Al2GaB3N3As3 in P-62m / PBEsol+D3(BJ) (remark: doubtful: the cell and its end members may not have kept one structure) / GaBNAs–AlBNAs mixing energy (P-6m2 endmembers as reference) -4.591 meV/atom